Calculated properties

amorphous SiO2 with 4.1 OH per nm², band of the Si-O stretch of OH bonded to Si (mixed with the motion of the slab's own bonds; the lower in wavenumber of 2 such; one mode per cell) at the reacting site before the step O-H* + O-MoOCl3* → (O)2MoOCl2* + HCl (earlier: MoOCl4 binds at O-H and loses Cl as HCl), 1.5 nm² cell by DFT (PBEsol) (remark: not checked against measurements; one small patch, and a learned potential made the glass; rough, from few k-points) → per-cell infrared absorption intensity summed over x and y in the surface plane 310 km/mol